DFT results

Compound  Symmetry  Case  Method  Remark  Formation enthalpy [eV atom⁻¹]  measured
ZnSiO3  R3c  -  DFT-r2SCAN  -  -2.30  ZnSiO3 (phase not stated): formation enthalpy -1260 kJ/mol, or -2.612 eV/atom (298 K)
In3Al2As4Sb  Cm  -  DFT-PBE  doubtful: it includes the strain energy of another functional's geometry  -0.26  -
rhombohedral HfZrTi2N4  R-3m  -  DFT-PBEsol  doubtful: it includes the strain energy of another functional's geometry  -1.92  -
orthorhombic WMoO6  Amm2  two-dimensional crystal, number of layers: 1  vdW-DF2  doubtful: it includes the strain energy of another functional's geometry  -2.23  -
NiAs-type palladium antimonide  -  -  DFT-PBE  -  -0.32  -
LaScAlGaO6  R3  -  DFT-PBE  doubtful: it includes the strain energy of another functional's geometry  -2.86  -
orthorhombic WHf2MoSe8  Pmm2  -  SCAN  doubtful: it includes the strain energy of another functional's geometry  -0.82  -
CsK3Se6  Cm  -  DFT (LDA)  -  -0.83  -
orthorhombic Cd2Zn2Te3Se  Fmm2  -  PBE+D3  doubtful: it includes the strain energy of another functional's geometry  -0.45  -
tetragonal LaY3Al8  P-4m2  -  PET-OMAD-S (machine-learned potential)  -  -0.51  -
monoclinic barium pernitride  C2/c  -  DFT-PBEsol  -  -0.67  formation enthalpy -41 kcal/mol (298 K)
monoclinic BaZrAl4SiGe3  Pm  -  MACE-MPA-0 (machine-learned potential)  -  -0.23  -